a-InGaZnO4 (cooling rate 3 K/ps), O atom (bonded to 1 In and 2 Ga; to 2 In and 2 Ga without the defect; 3.23 Å from the defect) at an O vacancy holding two H (charge +2; as one H on metal and a hydroxyl; the missing O was bonded to 3 Ga; nearest metals Ga at 1.6 Å, Ga at 2.1 Å, Ga at 2.7 Å, Ga at 2.9 Å and In at 3.4 Å); r²SCAN (remark: such values missed their lab check; a learned potential made the glass; includes a lasting rearrangement of the glass); NQCC C_Q for ¹⁷O: 3.39 MHz; EFG asymmetry parameter η: 0.38